Computed values

LAK on r²SCAN geometries run on underdense amorphous InGaZnO4 of density 4.75 g/cm³, nearest metal to an H on metal at an O vacancy holding two H (charge 0) (remark: such values missed their lab check; a learned potential made the glass; some sites include a lasting rearrangement of the glass) finished: average absolute value of e²qQ/h (C_Q) for ⁶⁷Zn at 6 such sites occupied by zinc = 20.5 MHz, minimum magnitude of the ⁶⁷Zn quadrupolar coupling constant C_Q over 6 sites where that atom is Zn = 8.8 MHz, maximum magnitude of the ⁶⁷Zn quadrupolar coupling constant C_Q over 6 sites where that atom is Zn = 29.8 MHz, ⁶⁷Zn C_Q magnitude std. dev. (1σ, 6 Zn sites) = 7.8 MHz, ⁷¹Ga QCC magnitude (C_Q), avg. of 8 sites where the metal is Ga = 19.5 MHz, lower end of the range of unsigned ⁷¹Ga quadrupole couplings C_Q at 8 such gallium sites = 5.2 MHz
DFT-r2SCAN run on amorphous gallium-zinc oxide (1:5 Ga:Zn), nearest metal to an H on metal at an O vacancy holding one H (charge +1) (remark: such values missed their lab check; a learned potential made the glass; some sites include a lasting rearrangement of the glass) finished: average absolute value of e²qQ/h (C_Q) for ⁶⁷Zn at 12 such sites occupied by zinc = 18.7 MHz, minimum magnitude of the ⁶⁷Zn quadrupolar coupling constant C_Q over 12 sites where that atom is Zn = 3.9 MHz, maximum magnitude of the ⁶⁷Zn quadrupolar coupling constant C_Q over 12 sites where that atom is Zn = 32.1 MHz, ⁶⁷Zn C_Q magnitude std. dev. (1σ, 12 Zn sites) = 7.3 MHz, ⁷¹Ga QCC magnitude (C_Q), avg. of 10 sites where the metal is Ga = 13.0 MHz, lower end of the range of unsigned ⁷¹Ga quadrupole couplings C_Q at 10 such gallium sites = 7.2 MHz
LAK on r²SCAN geometries run on amorphous phase of In-Ga-Zn-O with 3:1:1 cation stoichiometry, nearest metal to an H on metal at interstitial H (charge -1) (remark: such values missed their lab check; a learned potential made the glass; some sites include a lasting rearrangement of the glass; most sites probably have a lower form) finished: average absolute value of e²qQ/h (C_Q) for ⁶⁷Zn at 11 such sites occupied by zinc = 16.6 MHz, minimum magnitude of the ⁶⁷Zn quadrupolar coupling constant C_Q over 11 sites where that atom is Zn = 9.6 MHz, maximum magnitude of the ⁶⁷Zn quadrupolar coupling constant C_Q over 11 sites where that atom is Zn = 24.2 MHz, ⁶⁷Zn C_Q magnitude std. dev. (1σ, 11 Zn sites) = 4.9 MHz, ⁶⁷Zn NQCC magnitude abs(C_Q), averaged over the 7 sites where it is bonded to 3 O and 1 H = 16.0 MHz, ⁶⁷Zn NQCC magnitude abs(C_Q), averaged over the 4 sites where it is bonded to 4 O and 1 H = 17.7 MHz
DFT-r2SCAN run on amorphous gallium-zinc oxide (2:1 Ga:Zn), metal with a share of the trapped electrons at an O vacancy (charge 0) (remark: such values missed their lab check; a learned potential made the glass; some sites include a lasting rearrangement of the glass) finished: average absolute value of e²qQ/h (C_Q) for ⁶⁷Zn at 9 such sites occupied by zinc = 25.2 MHz, minimum magnitude of the ⁶⁷Zn quadrupolar coupling constant C_Q over 9 sites where that atom is Zn = 7.1 MHz, maximum magnitude of the ⁶⁷Zn quadrupolar coupling constant C_Q over 9 sites where that atom is Zn = 50.7 MHz, ⁶⁷Zn C_Q magnitude std. dev. (1σ, 9 Zn sites) = 13.4 MHz, ⁷¹Ga QCC magnitude (C_Q), avg. of 52 sites where the metal is Ga = 21.5 MHz, lower end of the range of unsigned ⁷¹Ga quadrupole couplings C_Q at 52 such gallium sites = 10.3 MHz
DFT-r2SCAN run on amorphous In-Ga-Zn oxide (In:Ga:Zn = 1:1:2), nearest metal to an H on metal at an O vacancy holding one H (charge -1; with two electrons trapped on metals) (remark: such values missed their lab check; a learned potential made the glass; some sites may ionize in a larger cell; some sites include a lasting rearrangement of the glass; most sites are probably less stable than at charge +1) finished: average absolute value of e²qQ/h (C_Q) for ⁶⁷Zn at 18 such sites occupied by zinc = 20.5 MHz, minimum magnitude of the ⁶⁷Zn quadrupolar coupling constant C_Q over 18 sites where that atom is Zn = 10.8 MHz, maximum magnitude of the ⁶⁷Zn quadrupolar coupling constant C_Q over 18 sites where that atom is Zn = 37.3 MHz, ⁶⁷Zn C_Q magnitude std. dev. (1σ, 18 Zn sites) = 5.6 MHz
LAK on r²SCAN geometries run on amorphous phase of In-Ga-Zn-O with 1:4:1 cation stoichiometry, nearest metal to an H on metal at interstitial H (charge -1) (remark: such values missed their lab check; a learned potential made the glass; some sites include a lasting rearrangement of the glass; most sites probably have a lower form) finished: average absolute value of e²qQ/h (C_Q) for ⁶⁷Zn at 5 such sites occupied by zinc = 24.8 MHz, minimum magnitude of the ⁶⁷Zn quadrupolar coupling constant C_Q over 5 sites where that atom is Zn = 15.6 MHz, maximum magnitude of the ⁶⁷Zn quadrupolar coupling constant C_Q over 5 sites where that atom is Zn = 30.7 MHz, ⁶⁷Zn C_Q magnitude std. dev. (1σ, 5 Zn sites) = 5.8 MHz, ⁷¹Ga QCC magnitude (C_Q), avg. of 21 sites where the metal is Ga = 19.4 MHz, lower end of the range of unsigned ⁷¹Ga quadrupole couplings C_Q at 21 such gallium sites = 5.7 MHz
HSE06 on r²SCAN geometries run on amorphous phase of In-Ga-Zn-O with 1:2:1 cation stoichiometry, metal atom (of those within 4 Å) whose 1s level changes most at interstitial H (charge +1) (remark: such values missed their lab check; a learned potential made the glass; some sites include a lasting rearrangement of the glass) finished: average absolute value of e²qQ/h (C_Q) for ⁶⁷Zn at 13 such sites occupied by zinc = 27.6 MHz, minimum magnitude of the ⁶⁷Zn quadrupolar coupling constant C_Q over 13 sites where that atom is Zn = 19.1 MHz, maximum magnitude of the ⁶⁷Zn quadrupolar coupling constant C_Q over 13 sites where that atom is Zn = 54.6 MHz, ⁶⁷Zn C_Q magnitude std. dev. (1σ, 13 Zn sites) = 10.0 MHz, ⁷¹Ga QCC magnitude (C_Q), avg. of 9 sites where the metal is Ga = 18.8 MHz, lower end of the range of unsigned ⁷¹Ga quadrupole couplings C_Q at 9 such gallium sites = 12.2 MHz
DFT-r2SCAN run on amorphous gallium-zinc oxide (1:1 Ga:Zn), metal atom (of those within 4 Å) whose 1s level changes most at interstitial H (charge +1) (remark: such values missed their lab check; a learned potential made the glass; some sites include a lasting rearrangement of the glass) finished: average absolute value of e²qQ/h (C_Q) for ⁶⁷Zn at 14 such sites occupied by zinc = 29.5 MHz, minimum magnitude of the ⁶⁷Zn quadrupolar coupling constant C_Q over 14 sites where that atom is Zn = 12.3 MHz, maximum magnitude of the ⁶⁷Zn quadrupolar coupling constant C_Q over 14 sites where that atom is Zn = 50.0 MHz, ⁶⁷Zn C_Q magnitude std. dev. (1σ, 14 Zn sites) = 12.0 MHz, ⁷¹Ga QCC magnitude (C_Q), avg. of 18 sites where the metal is Ga = 16.0 MHz, lower end of the range of unsigned ⁷¹Ga quadrupole couplings C_Q at 18 such gallium sites = 4.7 MHz